Sr6SeTe5 [C2/m]; EV93; calculated min. direct gap: 2.713 eV
GaF3, slab model of the (10-10) surface, thickness of about 7 Å, with substitution of the outermost F by Br; HSE06; calculated min. direct gap: 5.137 eV
CdGaSbSe (11-20) surface [R3m], thickness t = 19.4 Å; vdW-DF3-opt2; calculated min. direct gap: 0.517 eV
BaCrO4 (001) surface [Cmcm], thickness t = 7.9 Å; HSE06; calculated min. direct gap: 4.281 eV; vs lab value: bulk BaCrO4 (Pnma): band gap = 2.63 eV
AgCd2GaO4 (100) surface [I-42m], thickness t = 12.8 Å; MS-B86bl; calculated min. direct gap: 0.371 eV
Al3BNP3 [Cm]; HSE12; calculated min. direct gap: 1.200 eV
In3Al2P2As3 (100) surface [Imm2], thickness t = 4.1 Å; HSE06; calculated min. direct gap: 2.411 eV
Mo3S3SeTe2 [Cm]; HSE06+D3; calculated min. direct gap: 1.499 eV; harmonic average of the effective mass of holes over crystal directions: 0.956 m_0
Cs2AuH5 (100) surface [I4mm], thickness t = 15.5 Å; HSEsol; calculated min. direct gap: 2.241 eV
BaAuSbTe3 (010) surface [P21/m], thickness t = 6.7 Å; HSE06; calculated min. direct gap: 1.186 eV
Sb4S2SeTe3 [Cm]; vdW-DF-C09; calculated min. direct gap: 0.664 eV
LiBa2AlS4 (100) surface [P21/m], thickness t = 13.7 Å; HSE03; calculated min. direct gap: 2.798 eV
Na2ThP2 [P-3m1]; HSEsol; calculated min. direct gap: 2.194 eV
LaAlWO6 [P312]; HISS+SOC; calculated min. direct gap: 5.335 eV; harmonic average of the effective mass of holes over crystal directions: 1.298 m_0
SrO2 (100) surface [Immm], thickness t = 10.5 Å; r2SCAN+rVV10; calculated min. direct gap: 2.326 eV
GaSeF [Pnnm], freestanding sheet, 2-layer-thick film; rev-vdW-DF2; calculated min. direct gap: 2.701 eV
Na4GaI5 [C2/m]; LDA; calculated min. direct gap: 3.125 eV
BaSrNCl (11-20) surface [R3m], thickness t = 15.7 Å; optB88-vdW; calculated min. direct gap: 0.956 eV
Ba2AuCuAs2 [P-6m2], (11-20) surface, 6.6 Å film; r2SCAN+D3(BJ)-ATM+SOC; calculated min. direct gap: 0.242 eV
InBiS [C2/m], freestanding sheet, 1 layer thick; HSE06+D3; calculated min. direct gap: 1.958 eV
In2SeS [Pmn21]; HISS; calculated min. direct gap: 1.847 eV; harmonic average of the effective mass of holes over crystal directions: 0.380 m_0
Cs2TeO2F4 (010) surface [C2/m], thickness t = 12.5 Å; HSE12s; calculated min. direct gap: 5.518 eV
K2AgAuS2 [C2/m], (100) surface, 12.1 Å film; HSE03; calculated min. direct gap: 2.723 eV
MgCd4S3Se2 [R3m]; HSE06; calculated min. direct gap: 1.740 eV
CdZn4Te5 (100) surface [I-4], thickness t = 19.4 Å; PBEsol; calculated min. direct gap: 1.143 eV
Sn3S4Se2 [R3], freestanding sheet, 1 layer thick; LDA; calculated min. direct gap: 1.434 eV
In5Cl3I2 (100) surface [C2/m], thickness t = 19.0 Å; HSE06; calculated min. direct gap: 2.275 eV
Ca2AuO2Br (11-20) surface [R-3m], thickness t = 9.4 Å; HISS+SOC; calculated min. direct gap: 3.664 eV
fluorite-type RaF2; HISS; calculated min. direct gap: 9.062 eV
Ca2CdAsBi [Cmc21]; HSE06; calculated min. direct gap: 0.860 eV
Pb4S2SeTe [R-3m], (10-10) surface, 3.7 Å film; PBEsol; calculated min. direct gap: 0.528 eV
CaB2C2 (100) surface [I4/mcm], thickness t = 8.0 Å; HSE12; calculated min. direct gap: 2.830 eV